clean Si(111)-2×2 with adatoms, band of the Si-Si stretch of SiH2 bonded to two Si (mixed with the Si-Si stretch of SiH3 bonded to Si; motion of the slab's own bonds; one mode per cell) at the reacting site after the step Si2H6(g) → Si2H5* + H* (at an adatom and the nearest rest atom (bare Si and bare Si)), 1.5 nm² cell
functional: GGA-PBEsol
remark: not checked against measurements; the product may have lower forms
infrared intensity I_⊥ (per cell, field perpendicular to the surface plane): 1.2 km/mol

amorphous SiO₂ surface carrying 4.1 × 10¹⁴ OH/cm², band of the symmetric C-H stretch of CH3 bonded to N (3 modes per cell) at the reacting site before the step O-H* + O-Hf(NEtMe)3* → (O)2Hf(NEtMe)2* + HNEtMe (earlier: Hf(NEtMe)4 binds at O-H and loses NEtMe as HNEtMe), 1.5 nm² cell
functional: rev-vdW-DF2
remark: not checked against measurements; one small patch, and a learned potential made the glass
infrared intensity I_⊥ (per cell, field perpendicular to the surface plane): 80 km/mol

(0001) face of beta-Si₃N₄ carrying 6.0 NH₂ sites and 6.0 NH sites per nm², band of the twist of NH2 bonded to two Si (mixed with the Mo-N stretch of N bonded to Mo and Si; one mode per cell) at the reacting site after the step N-H* + MoCl5 → N-MoCl4* + HCl, 1.5 nm² cell
functional: r²SCAN+rVV10
remark: not checked against measurements; the product may have lower forms
infrared intensity I_⊥ (per cell, field perpendicular to the surface plane): 73 km/mol

hydroxylated (1̄11) face of monoclinic-phase HfO₂ with singly coordinated OH at 2.3 nm⁻² and bridging OH at 2.3 nm⁻², band of the umbrella of CH3 bonded to O (3 modes per cell) at the reacting site after the step O-H* + Hf(OMe)4 → O-Hf(OMe)3* + MeOH, 1.3 nm² cell
functional: GGA-PBEsol
remark: not checked against measurements; the product may have lower forms
infrared intensity I_⊥ (per cell, field perpendicular to the surface plane): 1.9 km/mol

NH₂/H-terminated AlN(101̄0) (one NH₂ on each surface Al, one H on each surface N), band of the antisymmetric N-H stretch of weakly hydrogen-bonded NH2 bonded to Al and Mo (one mode per cell) at the reacting site after the step N-H* + MoO2Cl2 → N-MoO2Cl* + HCl, 0.9 nm² cell
functional: GGA-PBEsol
remark: not checked against measurements; the product may have lower forms
infrared intensity I_⊥ (per cell, field perpendicular to the surface plane): 1.4 km/mol

hydroxylated α-Al2O3(0001), with 5.1 terminal OH and 5.1 bridging OH per nm², band of the bend of OH bonded to three Al (the higher in wavenumber of 2 such; 7 modes per cell), 1.4 nm² cell
functional: GGA-PBEsol
remark: not checked against measurements
infrared intensity I_⊥ (per cell, field perpendicular to the surface plane): 200 km/mol

H-covered Ge(111), band of the antisymmetric As-H stretch of AsH2 bonded to Ge (one mode per cell) at the reacting site after the step AsH3(g) + H* → AsH2* + H2(g) (at a surface Ge atom), 1.2 nm² cell
functional: r²SCAN+rVV10
remark: not checked against measurements; this method's intensities are noisy on Si and Ge, and weak ones by twofold or more; the product may have lower forms
infrared intensity I_⊥ (per cell, field perpendicular to the surface plane): 0.1 km/mol

clean Ru(0001), band of the O-C stretch of CH3 bonded to O (mixed with the skeletal bend at Ru bonded to O and 9 Ru; one mode per cell) at the reacting site before the step OMe* + H* → MeOH (earlier: MeOH dissociates at a bond to H), 1.0 nm² cell
functional: rev-vdW-DF2
remark: not checked against measurements
infrared intensity I_⊥ (per cell, field perpendicular to the surface plane): 50 km/mol